compound  symmetry  functional  result
trigonal Pt2 S1 Se5 V1  P3m1, trigonal  rVV10  density 7.526 g/cm³; mean distance to the nearest neighbour 2.537 Å; lattice constant a 3.709 Å; lattice constant c 16.08 Å; mean distance from the V site to its 6 nearest neighbours 2.577 Å
monoclinic Ag1 Cu4 Ru3  Cm, monoclinic  r2SCAN  density 10.46 g/cm³; mean distance to the nearest neighbour 2.520 Å; lattice constant a 17.54 Å; lattice constant b 2.637 Å; lattice constant c 4.578 Å; β of the conventional cell 94.01 °
cubic Pt4 Sn1 U1  F-43m, cubic  PBEsol  density 17.57 g/cm³; mean distance to the nearest neighbour 2.822 Å; lattice constant a 7.547 Å; mean distance from the Pt site to its 6 nearest neighbours 2.668 Å
rhombohedral Al4 C1 Cl6 O1  R3m, rhombohedral  r²SCAN+rVV10  density 1.877 g/cm³; mean distance to the nearest neighbour 1.946 Å; lattice constant a 12.39 Å; lattice constant c 6.960 Å; mean distance from the Al site to its first shell of neighbours 2.235 Å